reaction Ru(dmpd)2* + O* → Ru(CH3C(CH)CHC(CH2)CH3)(dmpd)* + OH* on Ru(0001) precovered with 7.5 O per nm², 1.59 nm² cell, dmpd: 2,4-dimethylpentadienyl
functional: rev-vdW-DF2
dTS(C-H), breaking bond: 1.35 Å
TS H···O distance (bond formation): 1.29 Å
absolute value of the transition-state imaginary frequency, frozen slab: 1399 1/cm
net Bader charge of the adsorbate at the transition state: -0.41 e
zero-point vibrational energy correction to the forward reaction barrier: -0.25 eV

the reaction Cu(dmap)2* → Cu(CH3N(CH3)CH2CH(CH2)O)(dmap)* + H* on Al-terminated θ-CuAl2(001) precovered with 16.4 H per nm², 1.83 nm² cell, dmap: 1-dimethylamino-2-propoxide
functional: rev-vdW-DF2
remark: the barrier may be far too high, as the path may not begin at the reactant's lowest pose; the surface itself rearranges; the layer rearranges into a higher form than its reference, and a lower one may exist; may include a further rebuilding of the surface
dTS(C-H), breaking bond: 1.96 Å
absolute value of the transition-state imaginary frequency, frozen slab: 771 1/cm
zero-point vibrational energy correction to the forward reaction barrier: -0.25 eV

dissociation of adsorbed HCOOH into adsorbed COOH and H on the Ir(111) surface precovered with 1.9 MeCp ligands per nm², 1.61 nm² cell
functional: rev-vdW-DF2
dTS(C-H), breaking bond: 1.18 Å
absolute value of the transition-state imaginary frequency, frozen slab: 62 1/cm
net Bader charge of the adsorbate at the transition state: -0.47 e
zero-point vibrational energy correction to the forward reaction barrier: -0.04 eV

the reaction cyclo[CH2CH2CHCHCH2CHCHCH]* + O* → cyclo[CH2CHCHCH2CHCHCHCH]* + OH* on Rh(100)
functional: rev-vdW-DF2
dTS(C-H), breaking bond: 1.37 Å
TS H···O distance (bond formation): 1.19 Å
absolute value of the transition-state imaginary frequency, frozen slab: 1289 1/cm
net Bader charge of the adsorbate at the transition state: -0.73 e
zero-point vibrational energy correction to the forward reaction barrier: -0.12 eV

reaction Mo(acac)3* → Mo(CH3C(O)CC(CH3)O)(acac)2* + H* on Mo(110) precovered with 4.6 CH3 per nm², 1.75 nm² cell, acac: acetylacetonate
functional: rev-vdW-DF2
dTS(C-H), breaking bond: 1.45 Å
absolute value of the transition-state imaginary frequency, frozen slab: 890 1/cm
net Bader charge of the adsorbate at the transition state: -2.78 e
zero-point vibrational energy correction to the forward reaction barrier: -0.13 eV